Simulation summary

Task: estimate the r²SCAN + one-dimensional multiphonon theory with HSE06 coupling result for Be on Ga's site next to a vacancy of O in beta-Ga2O3 (space group C2/m) (on the Ga site with 4 O neighbours at a mean 1.84 Å and the O site with 3 Ga neighbours at a mean 1.91 Å, net spin 1 μB at charge 0 and 0 μB at charge -1, in a metastable form at charge -1) (remark: one charge is never the lowest (negative U); from an extrapolated curve; such values missed their lab check badly, and real capture can be far faster).
Answer: direct NMP electron capture cross section, 300 K, charge state 0 1.3e-18 cm²